Relaxed structures from a DFT study of Hf on Si's site at the perfect 60° dislocation in Si (Fd-3m)

They can include metastable forms and reference structures, such as a clean host or a free molecule. Learned potentials proposed many of the starting structures, and made any amorphous part.

The defect in the dipole's cell (HfSi575, charge -2), relaxed in r2SCAN:
576
Lattice="18.2425 -18.9558 -1.0481 21.6862 18.9558 0.6063 0 0 15.3992" pbc="T T T"
Si 25.967 0.386 -0.255
Si 23.821 -0.428 -0.185
Si 17.621 -2.764 -0.063
Si 19.841 -16.201 0.013
Si 22.117 -15.392 0.025
Si 22.263 -5.928 0.049
Si 15.47 -3.6 0.006
Si 22.106 -3.562 -0.034
Si 24.324 -2.76 -0.015
Si 15.503 -15.443 0.069
Si 15.655 -13.091 0.137
Si 22.288 -13.028 0.073
Si 17.859 -12.254 0.091
Si 24.556 -12.263 0.113
Si 17.899 -9.894 0.108
Si 24.602 -9.871 0.109
Si 20.108 -9.085 0.083
Si 13.495 -6.837 0.147
Si 20.05 -6.722 0.052
Si 26.848 -6.649 0.122
Si 15.638 -5.954 0.088
Si 29.11 -3.293 0.134
Si 11.283 -3.178 0.145
Si 13.544 -9.157 0.177
Si 26.855 -9.072 0.168
Si 29.095 -5.75 0.184
Si 11.344 -9.889 0.345
Si 10.875 -0.929 0.33
Si 31.546 -2.61 0.374
Si 9.118 -6.14 0.482
Si 38.798 -0.435 0.519
Si 32.224 -0.288 0.472
Si 34.513 0.386 0.543
Si 6.901 -6.781 0.601
Si 9.125 -3.853 0.59
Si 34.968 2.721 0.729
Si 4.96 -2.735 0.756
Si 30.827 3.83 0.894
Si 33.042 6.758 0.887
Si 5.414 -0.401 0.971
Si 7.689 0.319 1.037
Si 1.135 0.419 0.976
Si 30.825 6.119 1.016
Si 8.398 2.624 1.134
Si 28.599 9.866 1.134
Si 10.836 3.292 1.34
Si 10.842 5.745 1.295
Si 26.465 6.778 1.295
Si 13.085 9.058 1.314
Si 26.407 9.109 1.28
Si 24.282 13.073 1.345
Si 28.701 3.085 1.362
Si 24.495 3.56 1.435
Si 17.676 5.907 1.426
Si 24.314 5.916 1.365
Si 13.091 6.634 1.357
Si 19.888 6.704 1.42
Si 19.831 9.066 1.395
Si 15.337 9.859 1.373
Si 22.041 9.874 1.367
Si 22.079 12.234 1.393
Si 15.381 12.252 1.376
Si 17.65 13.014 1.415
Si 24.428 15.426 1.419
Si 15.619 2.722 1.49
Si 22.331 2.741 1.514
Si 17.829 3.542 1.505
Si 17.819 15.379 1.468
Si 20.095 16.184 1.479
Si 29.249 0.784 1.644
Si 13.965 -0.46 1.672
Si 20.533 -0.418 1.715
Si 16.105 0.384 1.658
Si 22.712 0.399 1.726
Si 27.251 -0.318 1.786
Si 18.752 -3.569 1.879
Si 25.554 -3.505 1.947
Si 14.366 -2.81 1.926
Si 20.938 -2.764 1.867
Si 16.547 -16.249 1.974
Si 18.778 -15.4 1.951
Si 18.949 -13.041 2.005
Si 21.183 -12.233 1.999
Si 21.229 -9.867 2.008
Si 16.806 -9.098 2.039
Si 23.465 -9.077 2.024
Si 16.738 -6.745 2.014
Si 23.425 -6.699 1.987
Si 18.922 -5.928 1.969
Si 25.66 -5.887 2.025
Si 12.351 -3.906 2.048
Si 27.806 -2.637 2.009
Si 14.607 -12.262 2.073
Si 14.623 -9.926 2.099
Si 27.979 -9.921 2.112
Si 30.23 -6.619 2.135
Si 12.43 -6.189 2.124
Si 10.239 -9.164 2.307
Si 32.515 -5.883 2.252
Si 32.646 -3.498 2.294
Si 10.222 -6.862 2.367
Si 34.984 -2.769 2.359
Si 5.85 -5.955 2.548
Si 8.103 -2.945 2.55
Si 35.527 -0.446 2.456
Si 37.784 0.371 2.469
Si 31.402 0.688 2.456
Si 5.912 -3.625 2.648
Si 34.013 3.62 2.683
Si 10.828 -0.896 2.775
Si 31.807 2.966 2.783
Si 34.089 5.948 2.783
Si 2.179 -0.393 2.902
Si 4.458 0.42 2.939
Si 8.549 -0.661 2.958
Si 4.962 2.75 2.997
Si 29.725 6.831 2.979
Si 29.697 9.134 3.035
Si 7.3 3.474 3.061
Si 7.427 5.863 3.094
Si 27.561 6.037 3.221
Si 9.712 6.603 3.197
Si 11.962 9.904 3.22
Si 25.311 9.924 3.201
Si 25.332 12.257 3.247
Si 12.143 2.624 3.32
Si 27.646 3.708 3.344
Si 14.282 5.873 3.302
Si 21.013 5.911 3.346
Si 16.516 6.687 3.338
Si 23.202 6.717 3.293
Si 16.475 9.065 3.306
Si 23.137 9.074 3.279
Si 18.711 9.853 3.32
Si 18.758 12.219 3.335
Si 20.993 13.026 3.328
Si 18.999 2.745 3.446
Si 25.563 2.779 3.394
Si 14.39 3.491 3.378
Si 21.187 3.553 3.423
Si 21.166 15.384 3.393
Si 23.401 16.231 3.371
Si 12.676 0.303 3.498
Si 17.215 -0.425 3.625
Si 19.381 0.397 3.613
Si 23.906 -0.402 3.678
Si 26.068 0.468 3.658
Si 22.108 -3.558 3.814
Si 17.629 -2.768 3.794
Si 24.324 -2.746 3.836
Si 19.846 -16.199 3.864
Si 15.506 -15.44 3.914
Si 22.117 -15.384 3.874
Si 22.288 -13.022 3.923
Si 17.864 -12.253 3.941
Si 20.11 -9.084 3.932
Si 20.052 -6.72 3.898
Si 15.639 -5.957 3.943
Si 22.265 -5.923 3.897
Si 15.481 -3.603 3.852
Si 11.206 -2.997 3.857
Si 15.658 -13.084 3.979
Si 24.555 -12.258 3.96
Si 17.9 -9.893 3.957
Si 24.602 -9.868 3.958
Si 26.855 -9.072 4.017
Si 26.848 -6.649 3.974
Si 29.099 -5.768 4.038
Si 29.102 -3.32 3.993
Si 13.551 -9.184 4.056
Si 13.509 -6.873 4.051
Si 11.344 -9.904 4.199
Si 31.535 -2.656 4.218
Si 9.126 -6.091 4.32
Si 6.909 -6.746 4.443
Si 9.118 -3.791 4.414
Si 38.816 -0.445 4.382
Si 32.201 -0.347 4.356
Si 34.501 0.39 4.387
Si 4.984 -2.736 4.622
Si 34.967 2.727 4.579
Si 33.035 6.742 4.741
Si 1.128 0.424 4.826
Si 30.826 3.791 4.777
Si 5.511 -0.412 4.863
Si 30.817 6.089 4.865
Si 7.857 0.298 4.975
Si 8.429 2.631 4.995
Si 28.596 9.9 4.98
Si 26.428 6.86 5.104
Si 26.391 9.172 5.111
Si 10.851 3.298 5.199
Si 10.848 5.748 5.15
Si 24.301 5.94 5.219
Si 13.096 6.634 5.208
Si 13.087 9.058 5.165
Si 19.83 9.067 5.244
Si 15.339 9.853 5.226
Si 22.042 9.874 5.213
Si 15.386 12.242 5.231
Si 22.08 12.235 5.242
Si 24.287 13.071 5.196
Si 15.608 2.723 5.334
Si 28.738 2.972 5.287
Si 24.45 3.584 5.303
Si 17.672 5.905 5.275
Si 19.885 6.703 5.268
Si 17.653 13.005 5.267
Si 17.827 15.366 5.324
Si 24.442 15.426 5.278
Si 20.097 16.179 5.331
Si 22.302 2.75 5.366
Si 17.825 3.538 5.351
Si 13.83 -0.503 5.493
Si 15.997 0.374 5.49
Si 22.7 0.406 5.541
Si 20.539 -0.417 5.551
Si 27.26 -0.323 5.649
Si 18.756 -3.573 5.732
Si 20.939 -2.763 5.716
Si 16.549 -16.246 5.823
Si 18.78 -15.402 5.802
Si 23.421 -6.702 5.837
Si 18.93 -5.93 5.819
Si 12.28 -3.736 5.811
Si 25.545 -3.507 5.796
Si 14.368 -2.811 5.763
Si 18.949 -13.043 5.857
Si 14.616 -12.282 5.928
Si 21.183 -12.235 5.852
Si 21.228 -9.869 5.859
Si 16.809 -9.098 5.89
Si 23.464 -9.08 5.875
Si 16.746 -6.743 5.864
Si 12.382 -6.062 5.94
Si 25.656 -5.889 5.876
Si 27.794 -2.642 5.856
Si 14.638 -9.954 5.958
Si 27.979 -9.917 5.962
Si 30.232 -6.623 5.991
Si 10.243 -9.141 6.146
Si 32.517 -5.886 6.104
Si 10.214 -6.837 6.206
Si 32.647 -3.502 6.151
Si 34.987 -2.771 6.207
Si 35.52 -0.445 6.305
Si 37.784 0.373 6.317
Si 31.396 0.652 6.293
Si 5.866 -5.944 6.405
Si 8.165 -2.942 6.424
Si 29.106 0.881 6.392
Si 5.957 -3.613 6.513
Si 34.031 3.616 6.545
Si 31.838 2.941 6.642
Si 34.094 5.944 6.634
Si 2.155 -0.394 6.74
Si 4.415 0.43 6.753
Si 4.959 2.755 6.841
Si 29.716 6.859 6.809
Si 8.751 -0.717 6.916
Si 7.299 3.489 6.903
Si 7.426 5.872 6.94
Si 29.701 9.159 6.872
Si 27.509 6.182 7.027
Si 9.711 6.608 7.047
Si 27.58 3.898 7.074
Si 23.194 6.733 7.146
Si 23.135 9.087 7.132
Si 11.964 9.903 7.073
Si 25.312 9.934 7.06
Si 25.342 12.267 7.103
Si 12.148 2.593 7.179
Si 25.569 2.794 7.223
Si 14.391 3.481 7.232
Si 14.281 5.866 7.155
Si 21.01 5.915 7.197
Si 16.516 6.681 7.191
Si 16.475 9.061 7.16
Si 18.712 9.849 7.173
Si 18.756 12.215 7.191
Si 20.991 13.021 7.181
Si 21.159 15.379 7.246
Si 23.388 16.227 7.217
Si 18.988 2.746 7.297
Si 21.171 3.556 7.277
Si 17.201 -0.422 7.437
Si 12.743 0.278 7.426
Si 19.373 0.397 7.438
Si 23.819 -0.402 7.5
Si 25.962 0.441 7.467
Si 17.619 -2.763 7.637
Si 19.843 -16.203 7.72
Si 22.118 -15.393 7.728
Si 22.262 -5.923 7.748
Si 15.469 -3.599 7.706
Si 22.105 -3.559 7.663
Si 24.314 -2.738 7.681
Si 15.518 -15.444 7.771
Si 15.66 -13.091 7.838
Si 22.288 -13.028 7.775
Si 17.863 -12.253 7.791
Si 24.556 -12.263 7.814
Si 17.9 -9.893 7.808
Si 24.601 -9.871 7.81
Si 20.109 -9.084 7.783
Si 13.497 -6.833 7.846
Si 20.051 -6.721 7.751
Si 26.847 -6.648 7.824
Si 15.639 -5.951 7.787
Si 29.101 -3.307 7.84
Si 11.285 -3.174 7.844
Si 13.547 -9.151 7.876
Si 26.854 -9.072 7.868
Si 29.097 -5.761 7.887
Si 11.347 -9.879 8.041
Si 10.877 -0.926 8.03
Si 31.539 -2.638 8.068
Si 9.119 -6.134 8.182
Si 38.799 -0.438 8.248
Si 32.231 -0.33 8.217
Si 34.514 0.385 8.248
Si 6.901 -6.77 8.3
Si 9.127 -3.848 8.289
Si 34.988 2.718 8.432
Si 4.961 -2.736 8.458
Si 30.814 3.852 8.588
Si 33.043 6.771 8.579
Si 5.415 -0.402 8.672
Si 7.689 0.318 8.737
Si 1.136 0.416 8.691
Si 30.825 6.138 8.691
Si 8.398 2.624 8.834
Si 28.593 9.881 8.833
Si 29.049 0.934 8.853
Si 28.646 3.188 8.974
Si 10.837 3.291 9.04
Si 10.843 5.744 8.995
Si 26.418 6.863 8.979
Si 13.087 9.054 9.016
Si 26.384 9.171 8.978
Si 24.284 13.069 9.048
Si 24.448 3.587 9.133
Si 17.677 5.908 9.128
Si 24.293 5.941 9.068
Si 13.093 6.631 9.058
Si 19.889 6.705 9.122
Si 19.832 9.067 9.097
Si 15.339 9.855 9.079
Si 22.042 9.875 9.068
Si 15.383 12.247 9.088
Si 22.08 12.234 9.094
Si 17.652 13.011 9.121
Si 24.429 15.422 9.121
Si 15.621 2.723 9.191
Si 22.299 2.75 9.212
Si 17.831 3.543 9.207
Si 17.818 15.375 9.184
Si 20.095 16.182 9.187
Si 13.967 -0.458 9.374
Si 20.511 -0.418 9.404
Si 27.182 -0.293 9.411
Si 16.107 0.386 9.361
Si 22.676 0.406 9.397
Si 18.751 -3.57 9.578
Si 25.546 -3.494 9.64
Si 14.368 -2.808 9.626
Si 20.934 -2.762 9.564
Si 16.538 -16.252 9.686
Si 18.771 -15.401 9.655
Si 18.946 -13.043 9.708
Si 21.18 -12.233 9.7
Si 21.228 -9.867 9.708
Si 16.803 -9.1 9.738
Si 23.464 -9.076 9.724
Si 16.737 -6.747 9.713
Si 23.423 -6.697 9.685
Si 18.92 -5.93 9.667
Si 25.657 -5.88 9.724
Si 12.353 -3.903 9.748
Si 27.787 -2.606 9.694
Si 14.597 -12.269 9.769
Si 14.62 -9.931 9.796
Si 27.977 -9.922 9.812
Si 30.227 -6.624 9.839
Si 12.433 -6.185 9.824
Si 10.243 -9.154 10.004
Si 32.508 -5.876 9.959
Si 32.623 -3.487 10.014
Si 31.149 0.707 10.027
Si 10.225 -6.854 10.066
Si 34.964 -2.764 10.065
Si 35.461 -0.432 10.197
Si 37.743 0.373 10.185
Si 5.851 -5.955 10.252
Si 8.105 -2.945 10.251
Si 5.914 -3.625 10.351
Si 31.792 2.935 10.438
Si 33.996 3.602 10.368
Si 10.83 -0.896 10.476
Si 34.078 5.936 10.472
Si 2.186 -0.398 10.61
Si 4.463 0.418 10.643
Si 8.551 -0.661 10.658
Si 4.963 2.749 10.698
Si 29.73 6.847 10.66
Si 29.702 9.147 10.728
Si 7.301 3.473 10.762
Si 7.428 5.862 10.794
Si 27.598 3.84 10.94
Si 27.536 6.135 10.875
Si 9.711 6.602 10.897
Si 11.962 9.901 10.92
Si 25.308 9.931 10.922
Si 12.144 2.624 11.021
Si 14.284 5.872 11.004
Si 16.518 6.685 11.041
Si 23.197 6.727 11.001
Si 16.477 9.063 11.011
Si 23.134 9.081 10.986
Si 18.714 9.85 11.024
Si 18.76 12.216 11.041
Si 25.332 12.261 10.96
Si 20.996 13.022 11.032
Si 25.558 2.806 11.061
Si 14.392 3.49 11.081
Si 21.184 3.556 11.131
Si 21.012 5.913 11.053
Si 21.169 15.381 11.097
Si 23.404 16.225 11.075
Si 12.678 0.303 11.2
Si 18.998 2.746 11.154
Si 17.22 -0.424 11.329
Si 23.872 -0.395 11.33
Si 19.386 0.399 11.317
Si 26.016 0.477 11.292
Si 22.11 -3.555 11.51
Si 17.631 -2.767 11.494
Si 24.324 -2.737 11.533
Si 19.843 -16.2 11.565
Si 15.472 -15.447 11.615
Si 22.115 -15.385 11.574
Si 22.286 -13.024 11.622
Si 17.852 -12.258 11.64
Si 20.106 -9.086 11.631
Si 20.05 -6.721 11.597
Si 15.641 -5.956 11.643
Si 22.262 -5.923 11.596
Si 15.483 -3.601 11.552
Si 11.207 -2.997 11.559
Si 15.642 -13.091 11.678
Si 24.553 -12.259 11.659
Si 17.895 -9.896 11.657
Si 24.599 -9.87 11.657
Si 26.851 -9.074 11.715
Si 26.839 -6.652 11.672
Si 29.085 -5.766 11.732
Si 29.081 -3.319 11.679
Si 13.554 -9.18 11.755
Si 13.512 -6.87 11.75
Si 11.349 -9.9 11.895
Si 31.483 -2.609 11.917
Si 9.128 -6.093 12.021
Si 6.912 -6.751 12.146
Si 9.118 -3.792 12.115
Si 38.805 -0.443 12.08
Si 31.923 -0.244 12.065
Si 34.324 0.408 12.086
Si 4.987 -2.738 12.324
Si 34.922 2.72 12.283
Si 30.848 3.799 12.427
Si 33.042 6.748 12.432
Si 1.122 0.423 12.523
Si 30.832 6.09 12.535
Si 5.518 -0.414 12.564
Si 7.861 0.297 12.676
Si 8.431 2.63 12.695
Si 28.765 2.895 12.665
Si 28.603 9.893 12.681
Si 26.442 6.843 12.817
Si 26.4 9.16 12.829
Si 10.851 3.298 12.899
Si 10.848 5.748 12.85
Si 24.306 5.941 12.922
Si 13.095 6.634 12.909
Si 13.086 9.058 12.866
Si 19.831 9.064 12.949
Si 15.337 9.856 12.927
Si 22.043 9.873 12.921
Si 15.382 12.248 12.933
Si 22.083 12.234 12.947
Si 24.29 13.067 12.909
Si 15.609 2.722 13.038
Si 24.469 3.587 12.987
Si 17.673 5.902 12.979
Si 19.887 6.7 12.975
Si 17.65 13.008 12.967
Si 17.818 15.371 13.023
Si 24.446 15.422 12.984
Si 20.092 16.179 13.029
Si 22.317 2.751 13.07
Si 17.827 3.535 13.057
Si 13.833 -0.505 13.196
Si 27.185 -0.372 13.176
Si 16.001 0.373 13.194
Si 22.723 0.408 13.233
Si 20.555 -0.415 13.257
Si 18.759 -3.573 13.432
Si 20.944 -2.763 13.416
Si 16.53 -16.246 13.518
Si 18.767 -15.404 13.498
Si 21.177 -12.239 13.55
Si 23.414 -6.71 13.535
Si 18.929 -5.932 13.519
Si 12.28 -3.74 13.512
Si 25.544 -3.52 13.492
Si 14.368 -2.814 13.463
Si 27.776 -2.647 13.544
Si 18.942 -13.045 13.554
Si 14.598 -12.292 13.628
Si 21.223 -9.873 13.558
Si 16.804 -9.102 13.59
Si 23.458 -9.086 13.574
Si 16.745 -6.746 13.564
Si 12.382 -6.066 13.64
Si 25.645 -5.901 13.578
Si 14.631 -9.962 13.658
Si 27.978 -9.915 13.66
Si 30.227 -6.614 13.685
Si 10.246 -9.149 13.845
Si 32.509 -5.865 13.797
Si 32.626 -3.472 13.839
Si 10.214 -6.844 13.906
Si 34.97 -2.758 13.899
Si 35.458 -0.424 13.966
Si 37.746 0.377 13.996
Si 5.868 -5.95 14.107
Si 8.165 -2.945 14.124
Si 31.04 0.66 14.096
Si 5.958 -3.617 14.214
Si 33.968 3.594 14.249
Si 31.766 2.892 14.327
Si 34.073 5.925 14.333
Si 2.159 -0.392 14.432
Si 4.419 0.431 14.449
Si 4.96 2.755 14.539
Si 29.76 6.837 14.503
Si 8.751 -0.719 14.617
Hf 28.478 1.281 14.639
Si 7.3 3.489 14.602
Si 7.426 5.873 14.639
Si 29.705 9.143 14.572
Si 27.667 3.819 14.743
Si 27.569 6.122 14.72
Si 9.71 6.61 14.745
Si 23.14 9.08 14.837
Si 11.962 9.909 14.77
Si 25.323 9.913 14.778
Si 25.348 12.252 14.813
Si 12.146 2.592 14.879
Si 25.603 2.77 14.895
Si 14.388 3.48 14.933
Si 14.28 5.865 14.855
Si 21.018 5.909 14.902
Si 16.514 6.681 14.89
Si 23.204 6.725 14.852
Si 16.473 9.06 14.858
Si 18.709 9.85 14.872
Si 18.756 12.216 14.888
Si 20.99 13.021 14.88
Si 21.159 15.38 14.941
Si 23.388 16.231 14.914
Si 18.998 2.743 15.002
Si 21.186 3.549 14.983
Si 17.213 -0.423 15.141
Si 12.74 0.276 15.125
Si 19.389 0.396 15.145
